* CoCuIn3 (space group P3m1), (11-20) surface, 6.6 Å film: PBEsol work function 4.42 eV
* Ba₂PtPd intermetallic (space group #11), (010) face, 9.2 Å thick: SG4 work function 2.63 eV